First-principles data

[r²SCAN+rVV10 shifted to the HSE06 gap] Na3TlPa2Se6 (C2/m): refractive index in the long-wavelength limit = 2.39, high-frequency dielectric constant ε_∞ = 5.71, refractive index at 589 nm = 2.61, birefringence in the long-wavelength limit = 0.226, birefringence value (Δn) at λ = 589 nm = 0.441, E_onset (direct absorption, α = 1/μm) = 2.03 eV
[r²SCAN+rVV10 shifted to the HSE06 gap] Fr4ICl3 (Cmmm): refractive index in the long-wavelength limit = 1.65, high-frequency dielectric constant ε_∞ = 2.73, refractive index at 589 nm = 1.68, birefringence in the long-wavelength limit = 0.003, birefringence value (Δn) at λ = 589 nm = 0.004, Abbe number = 37
[r²SCAN shifted to the HSE06 gap+SOC] tetragonal Bi2 Mg4 Rb1 Sb1 (P4/mmm): refractive index in the long-wavelength limit = 3.16, high-frequency dielectric constant ε_∞ = 9.96, refractive index at 589 nm = 3.95, birefringence in the long-wavelength limit = 0.027, birefringence value (Δn) at λ = 589 nm = 0.145, E_onset (direct absorption, α = 1/μm) = 1.03 eV
[r²SCAN shifted to the HSE06 gap] trigonal Cs2 Ho1 O4 Tm1 (P-3m1): refractive index in the long-wavelength limit = 1.92, high-frequency dielectric constant ε_∞ = 3.69, refractive index at 589 nm = 1.95, birefringence in the long-wavelength limit = 0.044, birefringence value (Δn) at λ = 589 nm = 0.043, Abbe number = 38
[r²SCAN+rVV10 shifted to the HSE06 gap] LiCd2GaSe4 (I-4): refractive index in the long-wavelength limit = 2.41, high-frequency dielectric constant ε_∞ = 5.79, refractive index at 589 nm = 2.61, birefringence in the long-wavelength limit = 0.016, birefringence value (Δn) at λ = 589 nm = 0.024, E_onset (direct absorption, α = 1/μm) = 2.32 eV
[r²SCAN+rVV10 shifted to the HSE06 gap] Tl2AcBiS4 (P2/m): refractive index in the long-wavelength limit = 2.97, high-frequency dielectric constant ε_∞ = 8.85, refractive index at 589 nm = 3.52, birefringence in the long-wavelength limit = 0.060, birefringence value (Δn) at λ = 589 nm = 0.190, E_onset (direct absorption, α = 1/μm) = 1.88 eV
[r²SCAN shifted to the HSE06 gap] monoclinic Cs1 Np1 O6 Pu1 (C2/m): refractive index in the long-wavelength limit = 2.12, high-frequency dielectric constant ε_∞ = 4.50, refractive index at 589 nm = 2.25, birefringence in the long-wavelength limit = 0.174, birefringence value (Δn) at λ = 589 nm = 0.270, E_onset (direct absorption, α = 1/μm) = 2.62 eV
[r²SCAN+rVV10 shifted to the HSE06 gap] TlAgSn2Cl6 (P1): refractive index in the long-wavelength limit = 2.08, high-frequency dielectric constant ε_∞ = 4.35, refractive index at 589 nm = 2.17, birefringence in the long-wavelength limit = 0.088, birefringence value (Δn) at λ = 589 nm = 0.107, Abbe number = 16